Li₄Cs₂AsSb in Pmm2, neutral interstitial oxygen atom, 32-atom host supercell, chemical potentials taken from the elemental phases by r2SCAN+D3(BJ) (remark: doubtful: it includes the strain energy of another functional's geometry) → formation energy -2.6 eV
Ca2TiPt3Si4 in P-4m2, neutral Si vacancy (site 2 of 3), 40-atom cell, from the pure elements by TPSS (remark: doubtful: it includes the strain energy of another functional's geometry) → formation energy 1.4 eV